DFT results

Mg2ZnO3 (space group P-6m2) by HSE06@PBE -> theoretical largest E$_g$ near the Fermi energy 3.680 eV, theoretical E$_{LUMO}$ − E$_{HOMO}$ 3.680 eV
Hg3O2Cl2 (space group P21/c), (001) surface, 9.6 Å film by PBE+D4 (remark: doubtful: it includes the strain energy of another functional's geometry) -> surface energy per unit area 0.43 J/m²